{"compound": "Hg₂S₃Zn", "space_group": "Cmc2₁", "system": "p-type transport", "method": "r2SCAN + SOC", "remark": "The undoped crystal's own electrons and holes change the coefficient by 10 μV/K or more up to 10¹⁸ per cm³ at 600 K and up to 10¹⁹ at 900 K, and the second set's often at heavier doping and lower temperature too. Those values, of which some even have their sign reversed, hang on the gap, and on giving electrons and holes the same relaxation time. r2SCAN usually makes a gap too narrow. HSE06 gives these bands a gap of 1.25 eV", "Seebeck coefficient at 900 K (doping 1e+18 per cm³) [μV/K]": -44, "Seebeck coefficient at 900 K (doping 1e+19 per cm³) [μV/K]": 475, "Seebeck coefficient at 900 K (doping 1e+20 per cm³) [μV/K]": 312, "Seebeck coefficient at 900 K (doping 1e+21 per cm³) [μV/K]": 140}
{"compound": "Cs₂H₆Pt", "space_group": "Fm-3m", "system": "CB electrons", "method": "r2SCAN + SOC", "Seebeck coefficient at 900 K (doping 1e+18 per cm³) [μV/K]": -733, "Seebeck coefficient at 900 K (doping 1e+19 per cm³) [μV/K]": -534, "Seebeck coefficient at 900 K (doping 1e+20 per cm³) [μV/K]": -337, "Seebeck coefficient at 900 K (doping 1e+21 per cm³) [μV/K]": -146}
{"compound": "Cs(NH3)NH2", "space_group": "Pnma", "system": "holes", "method": "r2SCAN + SOC", "remark": "The holes are so heavy that they may hop rather than move in bands, which the calculation assumes", "Seebeck coefficient at 900 K (doping 1e+18 per cm³) [μV/K]": 837, "Seebeck coefficient at 900 K (doping 1e+19 per cm³) [μV/K]": 639, "Seebeck coefficient at 900 K (doping 1e+20 per cm³) [μV/K]": 440, "Seebeck coefficient at 900 K (doping 1e+21 per cm³) [μV/K]": 238}
{"compound": "bromellite (beryllia)", "system": "p-type transport", "method": "HSE06 + SOC", "Seebeck coefficient at 900 K (doping 1e+18 per cm³) [μV/K]": 811, "Seebeck coefficient at 900 K (doping 1e+19 per cm³) [μV/K]": 613, "Seebeck coefficient at 900 K (doping 1e+20 per cm³) [μV/K]": 416, "Seebeck coefficient at 900 K (doping 1e+21 per cm³) [μV/K]": 227}
{"compound": "NaBaPdH3", "space_group": "P63/mmc", "system": "electrons", "method": "r2SCAN + SOC", "Seebeck coefficient at 900 K (doping 1e+18 per cm³) [μV/K]": -763, "Seebeck coefficient at 900 K (doping 1e+19 per cm³) [μV/K]": -565, "Seebeck coefficient at 900 K (doping 1e+20 per cm³) [μV/K]": -367, "Seebeck coefficient at 900 K (doping 1e+21 per cm³) [μV/K]": -176}
{"compound": "silver(I) nitrate (AgNO₃)", "space_group": "Pbca", "system": "CB electrons", "method": "r2SCAN + SOC", "Seebeck coefficient at 900 K (doping 1e+18 per cm³) [μV/K]": -728, "Seebeck coefficient at 900 K (doping 1e+19 per cm³) [μV/K]": -530, "Seebeck coefficient at 900 K (doping 1e+20 per cm³) [μV/K]": -334, "Seebeck coefficient at 900 K (doping 1e+21 per cm³) [μV/K]": -157}
{"compound": "Nb₆O₁₆Sr", "space_group": "Amm2", "system": "CB electrons", "method": "r2SCAN + SOC", "Seebeck coefficient at 900 K (doping 1e+18 per cm³) [μV/K]": -695, "Seebeck coefficient at 900 K (doping 1e+19 per cm³) [μV/K]": -497, "Seebeck coefficient at 900 K (doping 1e+20 per cm³) [μV/K]": -301, "Seebeck coefficient at 900 K (doping 1e+21 per cm³) [μV/K]": -119}
{"compound": "As₂BaCa₂O₈", "space_group": "R-3", "system": "CB electrons", "method": "HSE06 + SOC", "Seebeck coefficient at 900 K (doping 1e+18 per cm³) [μV/K]": -529, "Seebeck coefficient at 900 K (doping 1e+19 per cm³) [μV/K]": -333, "Seebeck coefficient at 900 K (doping 1e+20 per cm³) [μV/K]": -152}